First-principles data

crystal  symmetry  theory  remark  energy of formation [eV per atom]
orthorhombic ZrMo3CN3  Amm2  TM  -  -0.5
orthorhombic La2AuAg3  Pmm2  r2SCAN+SOC  -  -0.5
monoclinic Tl2ZrCl4I2  C2/m  PET-OMAD-S (machine-learned potential)  -  -1.3
tetragonal Y4CuZn  P4/mmm  MACE-MPA-0 (machine-learned potential)  -  -0.2
tetragonal Zr2NbPd  P4/mmm  LDA+SOC  doubtful: it includes the strain energy of another functional's geometry  -0.3
orthorhombic CoNi2IrAl4  Pmmm  SevenNet-l3i5 (machine-learned potential)  -  -0.7
hexagonal Zr2In  P6_3/mmc  BEEF-vdW  -  -0.2
rhombohedral ordered In0.25Ga0.75P  R3m  DFT-HSE06  -  -0.4
tetragonal Hf4PbGeAs6  I-42m  MACE-MPA-0 (machine-learned potential)  -  -0.6
tetragonal Sn2Zn3Te5  I-4m2  DFT-PBEsol  -  -0.2
tetragonal Ag2GaBS4  I-4  revTPSS  doubtful: it includes the strain energy of another functional's geometry  -0.3
antiperovskite Ca3SnO  -  MACE-MPA-0 (machine-learned potential)  -  -1.7